1. Mg3Bi2 intermetallic, slab cut parallel to the (0001) plane, t ≈ 14 Å, outermost Bi atoms replaced with Sb: GGA-PBEsol electron affinity 4.9 eV